Compound	Space group	System	Theory	Remark	Result
Mn2IrRh2PtAl2	P-4m2	-	HSE06	-	net magnetization 1.18 μB/atom
half-Heusler HfPtPb	-	-	PBEsol	-	formation enthalpy -0.68 eV per atom
1T-MoS2	-	at 4 GPa	HSE06+D3(BJ)	-	D(E) averaged from about 0.2 eV below to about 0.2 eV above E_F 0.287 states/eV per atom; ⟨v_F⟩ 5.432 10⁵ m/s
AgTlO2	R-3m	+2.4% biaxial strain in the (11-20) plane	r2SCAN	-	D(E) averaged from about 0.2 eV below to about 0.2 eV above E_F 0.204 states/eV per atom; ⟨v_F⟩ 2.185 10⁵ m/s; strain energy 10.30 meV per atom; average in-plane normal stress (+ tensile, − compressive) 4.331 GPa
MgZnSeTe	R3m	-	PET-MAD-S 1.6 (machine-learned potential)	without LO-TO splitting	top zone-centre optical mode 302 cm-1
Y2CN2O2	P-3m1	-	PBEsol	-	lattice parameter a 3.686 angstrom; unit-cell edge length c 8.128 angstrom; mass density 4.339 g/cc; average nearest-neighbour interatomic distance 1.793 angstrom
La4AsPTe2	Pmm2	-	HSE06	-	cell volume per atom 31.1 Å³/atom
La3YSc2O9	P3m1	-	MACE-MPA-0 (machine-learned potential)	-	C11 132.0 GPa; C12 180.1 GPa; C13 84.35 GPa; C33 147.8 GPa; C44 35.06 GPa